DFT results

With PET-MAD-S 1.6 (machine-learned potential), we obtain for Au2MgSiSeTe3 in P1 a shear modulus (Hill average) of 7.46 GPa, a Young's modulus (Hill average) of 19.18 GPa, a Poisson's ratio (Hill average) of 0.286, a longitudinal speed of sound in a polycrystal of 1.999 km/s, a transverse speed of sound in a polycrystal of 1.095 km/s and an elastic Debye temperature of 116.6 K.
Calculations on ScTi3N4 in P63/mmc with MACE-MPA-0 (machine-learned potential) yield a shear modulus (Hill average) of 159.3 GPa, a Young's modulus (Hill average) of 391.4 GPa, an elastic constant C11 of 461.5 GPa, an elastic constant C12 of 128.8 GPa, an elastic constant C13 of 133.5 GPa and an elastic constant C33 of 447.6 GPa.
Calculations on LaInHgS3 in Cmcm with r²SCAN yield a shear modulus (Hill average) of 12.99 GPa, a Young's modulus (Hill average) of 33.09 GPa, a Poisson's ratio (Hill average) of 0.273, a longitudinal speed of sound in a polycrystal of 2.785 km/s and a transverse speed of sound in a polycrystal of 1.556 km/s.
Calculations on Ag$_{2}$CaSiSSe$_{3}$ in Cm, #8 with r²SCAN yield a shear modulus (Hill average) of 9.31 GPa, a Young's modulus (Hill average) of 25.94 GPa, a Poisson's ratio (Hill average) of 0.393, a longitudinal speed of sound in a polycrystal of 3.415 km/s and a transverse speed of sound in a polycrystal of 1.436 km/s.
Calculations on AuCoS$_{2}$ in C2/c, #15 with MACE-MPA-0 (machine-learned potential) yield a shear modulus (Hill average) of 31.90 GPa, a Young's modulus (Hill average) of 85.56 GPa, a Poisson's ratio (Hill average) of 0.341, a longitudinal speed of sound in a polycrystal of 4.111 km/s, a transverse speed of sound in a polycrystal of 2.020 km/s and an elastic Debye temperature of 262.7 K.
Calculations on TiVGe in I4/mmm, #139 with MACE-MPA-0 (machine-learned potential) yield a shear modulus (Hill average) of 76.81 GPa, a Young's modulus (Hill average) of 197.1 GPa, an elastic constant C11 of 212.1 GPa, an elastic constant C12 of 150.5 GPa, an elastic constant C13 of 86.33 GPa and an elastic constant C33 of 290.1 GPa.
Calculations on La$_{2}$CrIr$_{3}$P$_{4}$ in P-4m2, #115 with MACE-MPA-0 (machine-learned potential) yield a shear modulus (Hill average) of 58.81 GPa, a Young's modulus (Hill average) of 153.6 GPa, an elastic constant C11 of 218.6 GPa, an elastic constant C12 of 76.55 GPa, an elastic constant C13 of 96.25 GPa and an elastic constant C33 of 212.3 GPa.
Calculations on VRuFeIn in F-43m with PET-OMat-S (machine-learned potential) yield a shear modulus (Hill average) of 65.68 GPa, a Young's modulus (Hill average) of 176.9 GPa, an elastic constant C11 of 270.6 GPa, an elastic constant C12 of 153.1 GPa, an elastic constant C44 of 70.75 GPa and a Poisson's ratio (Hill average) of 0.347.
Calculations on Ca2VInAl2S8 in P-42m with PET-OMat-S (machine-learned potential) yield a shear modulus (Hill average) of 16.04 GPa, a Young's modulus (Hill average) of 41.86 GPa, an elastic constant C11 of 51.15 GPa, an elastic constant C12 of 26.18 GPa, an elastic constant C13 of 17.26 GPa and an elastic constant C33 of 108.4 GPa.
Calculations on In$_{2}$CS in P-4m2, #115 with PET-OMat-S (machine-learned potential) yield a shear modulus (Hill average) of 39.35 GPa, a Young's modulus (Hill average) of 100.2 GPa, an elastic constant C11 of 145.7 GPa, an elastic constant C12 of 21.40 GPa, an elastic constant C13 of 51.59 GPa and an elastic constant C33 of 120.1 GPa.
With SevenNet-0 (machine-learned potential), we obtain for Ti$_{2}$VPd$_{12}$ in I4/m, #87 a shear modulus (Hill average) of 30.57 GPa, a Young's modulus (Hill average) of 86.67 GPa, an elastic constant C11 of 204.9 GPa, an elastic constant C12 of 146.4 GPa, an elastic constant C13 of 171.8 GPa and an elastic constant C33 of 183.2 GPa.
Calculations on Cd$_{3}$InTa$_{2}$Pd$_{18}$ in I4mm, #107 with PET-OMAD-S (machine-learned potential) yield a shear modulus (Hill average) of 64.34 GPa, a Young's modulus (Hill average) of 171.3 GPa, an elastic constant C11 of 283.7 GPa, an elastic constant C12 of 89.73 GPa, an elastic constant C13 of 139.7 GPa and an elastic constant C33 of 216.7 GPa.